With optB88-vdW//rev-vdW-DF2, we obtain for the H-transfer step from adsorbed CCH2CH2CCCH2CHC to the Ru(0001) surface, CCH2CH2CCCH2CHC* → CCH2CH2CCCHCHC* + H* (remark: not checked against measurements) a ΔE_rxn (species adsorbed separately) of -0.06 eV. With optB88-vdW//r2SCAN+rVV10, we obtain for the reaction [C4H9S]* + InMe3 → Me* + [C4H9S]InMe2 (InMe3 = trimethylindium) at a full inhibitor layer of butanethiol (bound by BuSH → C4H9S* + ½ H2; 5.9 per nm²) on bare Mo(110) slab (1.54 nm² cell) (remark: not checked against measurements; other bonds change too) a ΔE_rxn (separated reactants → adsorbed products) of 1.69 eV and a ΔE_rxn (separated reactants → separated products) of 2.22 eV.